Simulation summary

| crystal | symmetry | system | theory | remark | result |
|---|---|---|---|---|---|
| beta-MoSi$_2$ | P6$_2$22 | C at an interstitial site ($\mathrm{C_{i}}$) | DFT-r2SCAN | this charge state isn't settled | r$_{min}$(C–Si), charge state q = +2 1.75 angstrom |
| GeSi$_3$ | P-4m2 | C at an interstitial site ($\mathrm{C_{i}}$), an ordered alloy | DFT-r2SCAN | - | r$_{min}$(C–Si), charge state q = +1 1.78 angstrom; r$_{min}$(C–Si), charge state q = 0 1.75 angstrom; r$_{min}$(C–Si), charge state q = -1 1.77 angstrom |